{"compound": "NbMoAs2", "space_group": "Pc", "method": "HISS", "DOS within ~0.4 eV of EF [states/eV per atom]": 0.375}
{"compound": "Ti4AuIn3", "space_group": "P4/mmm, #123", "method": "r2SCAN+SOC", "DOS within ~0.4 eV of EF [states/eV per atom]": 0.859}
{"compound": "YbAgSe2", "space_group": "P212121, #19", "system": "Pb_Ag, 1 in every 8 substituted", "method": "GGA-PBEsol", "remark": "doubtful: two programs disagree under PBEsol", "DOS within ~0.4 eV of EF [states/eV per atom]": 3.079}
{"compound": "Pd7Cu", "space_group": "Fm-3m, #225", "system": "Zn_Cu, 1 in every 4 substituted", "method": "r²SCAN", "remark": "doubtful", "DOS within ~0.4 eV of EF [states/eV per atom]": 1.268}
{"compound": "CaCu2O3", "space_group": "Pmmn, #59", "system": "Ag_Cu, 1 in every 16 substituted", "method": "BEEF-vdW", "remark": "doubtful: the cells may differ in a second way, such as a distortion that only some of them made, so their differences needn't come from the stated change", "DOS within ~0.4 eV of EF [states/eV per atom]": 0.255}
{"compound": "LaYNi4Ga2", "space_group": "P-6m2", "system": "neutral La-on-Ni antisite (next to 3 Ga, 1 La, 3 Ni and 3 Y), 32-atom cell", "method": "TM", "DOS within ~0.4 eV of EF [states/eV per atom]": 0.702}
{"compound": "InGa3N2As2", "space_group": "Cmm2", "method": "LDA", "DOS within ~0.4 eV of EF [states/eV per atom]": 0.137}
{"compound": "Ta4Ru", "space_group": "C2/m, #12", "method": "rVV10", "DOS within ~0.4 eV of EF [states/eV per atom]": 0.668}